According to DFT-LDA, Ga<sub>3</sub>AsP<sub>2</sub>O<sub>12</sub> (C2) (remark: doubtful: it includes the strain energy of another functional's geometry) has a formation energy referenced to the P3121 phases of GaPO<sub>4</sub> and GaAsO<sub>4</sub> of 1.245 meV/atom.